NNi2W3 in #213 / r²SCAN / energy of formation -0.2 eV/atom
LiO2Ta in #8 / r²SCANh / theoretical band gap 1.2 eV
O6Ru3Sr in #12, (11-1) face / r²SCAN / surface energy 1.2 J/m2
Al2GeMn in #63 / r²SCAN / shear modulus 73 GPa / Young's modulus 177 GPa
CN5Th3Zr3 in #8 / r²SCAN / bulk modulus 205 GPa
Nd5Pt3 in #193 / r²SCAN (remark: 4f moments left out) / net moment 0.0 μB/atom
BiO12P3Ti in #148 / r²SCAN+U+rVV10 / net moment 0.0 μB/atom
Cu2LiPS4 in #31 / DD-RSH-CAM with spin-orbit coupling / theoretical excess of the least direct gap over the band gap by DD-RSH-CAM 0.07 eV
B5C2N3Na2 in #5 / r²SCAN / bulk modulus 114 GPa
Cd3K2Te4 in #62, (211) face / r²SCAN+rVV10 / surface energy 0.4 J/m2
In2O5Sn in #15, (10-1) face / r²SCAN / ionization energy 6.7 eV
BaLa2O4 in #227 / r²SCAN / hole self-trapping energy 0.47 eV / depth of the self-trapped hole's level 1.27 eV
BaCo3O6 in #63, (001) face / r²SCAN / adsorption energy of NH3 by r2SCAN -1.01 eV
LiNaO in #62, (100) face / r²SCAN / surface energy 0.5 J/m2
GeHo2MgO6 in #26 / HSE06 (remark: 4f levels left out) / theoretical least direct gap 4.46 eV
B3FN2O in #62 / r²SCAN+rVV10 / density 2.32 g/cm³ / energy above competing phases 28 meV/atom / cohesive energy 6.58 eV/atom
O6Pa2Sr in #162, (0001) face, alternative slab cut / r²SCAN (remark: may be polar) / surface energy 1.3 J/m2
Al3MgN5Sn in #82 / r²SCAN / bulk modulus 175 GPa
Li4Mg2SiTe2 in P-3m1 / r²SCAN / electronic permittivity by r2SCAN 7.07
B2Co2CrW in #31, (110) face / r²SCAN / work function 4.7 eV
RaHgSe in P4/nmm / r²SCAN+rVV10 / density 8.10 g/cm³ / cohesive energy 3.09 eV/atom
ordered Cs0.9375Na0.0625CaIBr2 in #8, non-spin-polarized / r²SCAN0 / volume 39 Å³/atom
ordered Mg0.9375Zn0.0625S in #217 / r²SCAN / shear modulus 22 GPa / Young's modulus 58 GPa
Y7Cu16TaO32 in C2 / r²SCAN+U (remark: the magnetic order is undecided) / largest atomic moment 0.64 μB / magnetisation 0.00 T / lead of parallel spins over the best other order -1 meV per magnetic atom